First-principles data

rhombohedral Y3LaTl4Te8 in No. 166 by r²SCAN+rVV10 -> energy of formation -1.3 eV/atom
orthorhombic OsSe2Cl12 in No. 43 by r²SCAN+rVV10 -> energy of formation -0.6 eV/atom
trigonal VNpNaCl6 in No. 163 by r²SCAN+U -> energy of formation -2.0 eV/atom
orthorhombic ordered Ga0.375Al0.625 in No. 69 by r2SCAN -> energy of formation 0.1 eV/atom
InGeAsS in P3m1 by r²SCAN+rVV10 -> energy of formation -0.3 eV/atom
monoclinic Pt2Ca2Sr3 in No. 15 by r2SCAN -> energy of formation -0.7 eV/atom
tetragonal RhRuBaGe2 in No. 119 by r2SCAN -> energy of formation -0.7 eV/atom
triclinic Co2MnTi3P6O24 in No. 1 by r²SCAN+U -> energy of formation -2.6 eV/atom
Ba2Cu3CmO6 in P4/mmm by r2SCAN -> energy of formation -2.1 eV/atom
orthorhombic PdCaSr in No. 62 by r2SCAN -> energy of formation -0.4 eV/atom
tetragonal PdHg2F6 in No. 136 by r2SCAN -> energy of formation -1.5 eV/atom
tetragonal InPt3Sr2Ge4 in No. 115 by r2SCAN -> energy of formation -0.7 eV/atom
tetragonal AgLa3 in No. 123 by r2SCAN -> energy of formation -0.1 eV/atom
PdHfTe2 in P21/c by r²SCAN+rVV10 -> energy of formation -0.8 eV/atom
tetragonal AuTcPu2 in No. 123 by r2SCAN -> energy of formation -0.3 eV/atom
BaMgCrF7 in P21/c by r²SCAN+U -> energy of formation -3.7 eV/atom
VRhPd2 in Pmmn by r2SCAN -> energy of formation -0.3 eV/atom
monoclinic SnGeO3 in No. 15 by r2SCAN -> energy of formation -1.6 eV/atom
monoclinic NiN2Se2 in No. 12 by r²SCAN+rVV10 -> energy of formation -0.2 eV/atom
rhombohedral GaIn3Na4O8 in No. 166 by r2SCAN -> energy of formation -1.9 eV/atom
orthorhombic NiTmB4 in No. 55 by r2SCAN -> energy of formation -0.6 eV/atom
monoclinic BaRb2Cs3I6 in No. 12 by r²SCAN+rVV10 -> energy of formation -1.7 eV/atom
monoclinic Zn2CoY8 in No. 8 by r2SCAN -> energy of formation -0.1 eV/atom
monoclinic Tl3LiS2 in No. 12 by r²SCAN+rVV10 -> energy of formation -0.7 eV/atom